| formula | symmetry | theory | result |
|---|---|---|---|
| Rb2TiTe3O12 | R-3m, no. 166 | r²SCAN | shear modulus of elasticity 90 GPa; E 219 GPa |
| Te2SeO7 | Pmn2_1, no. 31 | HSE06 | computed bandgap 4.55 eV |
| (100)-oriented ScP5 surface | P2_1/m, no. 11 | r²SCAN | IP 4.85 eV |
| BaMg5Ga3 | Cmcm, no. 63 | r²SCAN | bulk modulus K 41 GPa |
| PbBi2Se4 | R-3m, no. 166 | r2SCAN+rVV10 | crystallographic density Dx 7.70 g/cm³; ΔE vs. competing phases 1 meV per atom; E_coh 3.22 eV per atom |
| (10-17)-oriented Ba3Lu4O9 surface | R3, no. 146 | r²SCAN | surface energy σ 1.11 J m⁻² |
| NiPdSi2 | P21/m | r²SCAN | E_f -0.47 eV per atom |
| Cd4Te2SeS | I-42m, no. 121 | G0W0 with spin-orbit coupling | computed bandgap 1.40 eV |